Calculated properties

crystal; method; z(W) − z(top atoms of clean surface) [Å]; off-site displacement of W [Å]; nearest-neighbor W–Si distance [Å]; Bader charge of the tungsten atom [e]; Δr_max (host atoms) [Å]
W substituted for one Mo atom 4.6 Å beneath the Mo/Si-terminated tetragonal MoSi2(110) surface; rev-vdW-DF2; -4.55; 0.01; 2.61; 0.06; 0.02